MACE-MPA-0 (machine-learned potential) gives CsRbSrSe2O8 [R3m] (remark: doubtful: the cell and its end members may not have kept one structure) an energy of mixing from Rb2SrSe2O8 and Cs2SrSe2O8 in the R-3m structure of 3.185 meV/atom.